DFT results

r2SCAN predicts that BaRuF₆ in P-1 has a principal EFG component Vzz at the Ba site of 4.90 ×10²¹ V/m², a quadrupole asymmetry parameter for barium of 0.72, a magnitude of the Ba quadrupole coupling constant of 28.0 MHz, a highest Ba NQR frequency of 15.2 MHz, a principal EFG component Vzz at the Ru site of 23.3 ×10²¹ V/m² and a quadrupole asymmetry parameter for ruthenium of 0.26.
r2SCAN predicts that Ca₂ZnGa₂ in C2/m has a principal EFG component Vzz at the Zn site of 4.02 ×10²¹ V/m², a quadrupole asymmetry parameter for zinc of 0.09, a magnitude of the Zn quadrupole coupling constant of 11.9 MHz and a highest Zn NQR frequency of 3.55 MHz.